[rev-vdW-DF2//r2SCAN+rVV10] Ta(110) with 7.3 F per nm² on its terrace, etch step *TaOF2 + *F → TaOF3(g) (the Ta is an adatom, and takes F from the terrace), 1.23 nm² cell (remark: not checked against measurements): desorption energy of the gaseous reaction product = 2.33 eV, product desorption energy from the most stable adsorption geometry found = 2.77 eV
[DD-r2SCAN] 4H-SiC [P6₃mc], C-vacancy pair (C_Si–V_Si), Si_h–Si_k site pair, M(q = -2) = 2 μ_B, M(q = -3) = 1 μ_B (remark: the spin is unsure; such values missed their lab check): FWHM at 0 K of the luminescence from hole capture by a centre of charge -3 = 0.37 eV
[ωB97M-V//ωB97X-D3(BJ)] gas-phase elimination of N,N'-dimethylacetamidine from Rh(Me-amd)(CO)₂ + N₂H₄, forming Rh(NH₂NH)(CO)₂, HMe-amd: N,N'-dimethylacetamidine, Me-amd: N,N'-dimethylacetamidinate (remark: this method missed its lab check on activation energies; the saddle lies below the separated products): activation enthalpy at 298 K relative to the separated reactants on the singlet surface = -20.7 kJ mol⁻¹
[r2SCAN-D4/SMD//B3LYP-D4] Si(NHSiH₃)F₂-NHSiH₃ + 2 HF reaction in water (Si–N cleavage, silicon nitride cluster model), associative reaction path, 1 M etchant as a preformed complex, 3 added explicit waters (remark: this method missed its lab check; in ωB97M-V/SMD it lies below a neighboring minimum, so is no barrier from that side): free energy of the hydrogen-transfer transition state TS2 with respect to the isolated reactants at 25 °C = 3.1 kJ mol⁻¹, free energy of the third activated complex (H transfer) relative to the sum of the individual reactant free energies at 25 °C = 2.1 kJ mol⁻¹, Gibbs free energy of TS4 (Si–O bond formation) relative to the separated reactants at 25 °C = 10.9 kJ mol⁻¹